Computed values

## Si, substitutional aluminum impurity paired with a substitutional sulfur impurity, charge 0, spin 1/2, about Cs symmetry, nucleus: S with 2 Si at 2.30 Å and 1 Al at 2.43 Å, part of the defect, 2.76 Å from the atom with the most spin
r2SCAN on HSE06 geometries results
³³S NQCC: 12.4 MHz
net spin within the atom's Voronoi cell: 0.059 electrons

## InGaZnO4 [P2/m], S on O's site, Ga and Zn ordered in rows, charge +3, spin 1/2, on the O site with 3 In and 1 Zn at a mean 2.12 Å, about C1 symmetry, nucleus: S with 1 O at 1.63 Å, 1 Zn at 2.37 Å and 1 In at 2.49 Å, part of the defect and with the most spin
DD-PBE0 on HSE06 geometries results
remark: this charge is never the stable one
³³S NQCC: 45.0 MHz
net spin within the atom's Voronoi cell: 0.485 electrons

## monoclinic HfO₂ [P2₁/c], sulfur incorporated on the oxygen sublattice, charge -1, spin 1/2, on the O site with 3 Hf at a mean 2.08 Å, about C1 symmetry, nucleus: S with 3 Hf at 2.37 to 2.52 Å and 2 O at 2.66 to 2.70 Å, part of the defect, 2.39 Å from the atom with the most spin
PBEsol on HSE06 geometries results
³³S NQCC: -7.17 MHz
net spin within the atom's Voronoi cell: 0.014 electrons